First-principles data

gas-phase reaction BH2N(C(CH3)(NCH3))(CH3) → BHN(C(CH3)(NCH3))(CH3) + H by CCSD(T)//PBE0-D3(BJ) (remark: not checked against measurements) → reaction enthalpy at 298 K 358.5 kJ/mol
gas-phase reaction GeBr4 + H2S → GeBr3(SH) + HBr by ωB97M-V//PBE0-D3(BJ) (remark: not checked against measurements) → reaction enthalpy at 298 K 23.4 kJ/mol, Gibbs energy of reaction at 298 K and 1 bar 18 kJ/mol, Gibbs energy of reaction at 500 K and 1 bar 14 kJ/mol, Gibbs energy of reaction at 700 K and 1 bar 10 kJ/mol
gas-phase reaction Mo(OEt)4 → MoH(OEt)3 + MeCHO by ωB97M-V//PBE0-D3(BJ) (remark: not checked against measurements) → reaction enthalpy at 298 K 117.7 kJ/mol, Gibbs energy of reaction at 298 K and 1 bar 61 kJ/mol, Gibbs energy of reaction at 500 K and 1 bar 20 kJ/mol, Gibbs energy of reaction at 700 K and 1 bar -20 kJ/mol
gas-phase reaction SnCl3(NHiPr) → SnCl3(NH2) + propene by PBE0-D3(BJ) (remark: not checked against measurements) → reaction enthalpy at 298 K 82.4 kJ/mol, reaction entropy at 298 K and 1 bar 192 J/(mol K)
gas-phase formation of HfHF3 and AlH2F from HfF4 and AlH3 via ligand exchange by CCSD(T)//ωB97X-D3(BJ) (remark: not checked against measurements) → reaction enthalpy at 298 K 25.0 kJ/mol
gas-phase reaction TiCp2Me2 + HF → TiCp2MeF + CH4 by ωB97M(2)//PBE0-D3(BJ) (remark: not checked against measurements) → reaction enthalpy at 298 K -194.8 kJ/mol
gas-phase reaction Al(N(CH3)2)(CH3)2 → Al(N(CH3)2)(CH3) + CH3 by r2SCAN+rVV10//PBE0-D3(BJ) (remark: not checked against measurements) → reaction enthalpy at 298 K 322.7 kJ/mol
gas-phase reaction NCCHO → HCN + CO by ωB97M(2)//PBE0-D3(BJ) (remark: not checked against measurements) → reaction enthalpy at 298 K -32.0 kJ/mol
the gas-phase insertion TiI4 + SiF2 → Ti(SiF2I)I3 by r2SCAN-D4//ωB97X-D3(BJ) (remark: the same calculation in ωB97M-V missed its lab check on transition metals' reaction enthalpies; the bond is only partly broken in the product) → reaction enthalpy at 298 K -57.5 kJ/mol
the gas-phase reaction CoCp(CO) + B(OH)(OSiH3)2 → CoH(OB(OSiH3)2)Cp(CO), second reactant: a molecular model of boron's hydroxyl; surface modeled: silica by PW6B95-D3(BJ)//ωB97X-D3(BJ) (remark: not checked against measurements) → reaction enthalpy at 298 K 31.6 kJ/mol
gas-phase reaction MoO2Cl2 + C6H5OH → MoO(OC6H5)(OH)Cl2, second reactant: a molecular model of a phenolic hydroxyl; surface modeled: an oxidised carbon mask, or a resist by ωB97M-V//ωB97X-D3(BJ) (remark: not checked against measurements) → reaction enthalpy at 298 K -15.6 kJ/mol, Gibbs energy of reaction at 100 °C and 1 bar 48.8 kJ/mol, Gibbs energy of reaction at 200 °C and 1 bar 67.1 kJ/mol, Gibbs energy of reaction at 300 °C and 1 bar 85.3 kJ/mol, Gibbs energy of reaction at 400 °C and 1 bar 103.4 kJ/mol
gas-phase reaction AlH2(iPr-amd) → AlH2(CH3) + CH3CH(CH3)NCNCH(CH3)CH3, iPr-amd: N,N'-diisopropylacetamidinate by r2SCAN+rVV10//PBE0-D3(BJ) (remark: not checked against measurements) → reaction enthalpy at 298 K 269.8 kJ/mol